Calculated properties

non-polar orthorhombic (Pbcn) Hf0.5Zr0.5O2 with Sc on 6.25% of the cation sites and Cl on 3.12% of the anion sites, stress-free, one quasi-random Hf15Zr15Sc2O62Cl2 cell
functional: r2SCAN+rVV10
Sc effective coordination number: 5.1
average bond distance of Sc to its bonded neighbors: 2.081 angstrom
Hf effective coordination number: 5.7
average bond distance of Hf to its bonded neighbors: 2.080 angstrom
Zr effective coordination number: 5.6
average bond distance of Zr to its bonded neighbors: 2.097 angstrom